DFT results

- RbAlC2O6 in R-3, no. 148: DFT-r2SCAN lowest optical phonon at the zone centre (negative if imaginary) 90.41 cm⁻¹, mean electronic relative permittivity 2.468, long-wavelength refractive index (mean over directions) 1.571, birefringence (extraordinary less ordinary index) -0.153
- Ge4Se2STe in Cmmm, no. 65: DFT-r2SCAN lowest optical phonon at the zone centre (negative if imaginary) -132.2 cm⁻¹
- Ag3NbS4 in P-43m, no. 215: vdW-DF lowest optical phonon at the zone centre (negative if imaginary) 23.77 cm⁻¹
- GeBi2SeTe3 in R3m, no. 160, +3.6% biaxial strain in the (11-20) plane, other dimensions held: GFN1-xTB (tight binding) lowest optical phonon at the zone centre (negative if imaginary) 16.19 cm⁻¹